DFT results

## Zn4CuHf5 in #123, (101) slab, thickness t = 9.5 Å
HSE06 results
density of states within about 0.2 eV of the Fermi level: 0.655 states/eV per atom

## Mn3B2 in #127, (101) slab, thickness t = 3.8 Å
HISS results
density of states within about 0.2 eV of the Fermi level: 0.233 states/eV per atom
spin polarisation near the Fermi level: 20.50 %
largest spin moment on one atom: 3.897 μB

## Ir4Ru5 in #139
r2SCAN+SOC results
density of states within about 0.2 eV of the Fermi level: 0.883 states/eV per atom

## Pd2Pt2Ca2P3 in #119, (100) slab, thickness t = 4.1 Å
HSE06 results
density of states within about 0.2 eV of the Fermi level: 0.375 states/eV per atom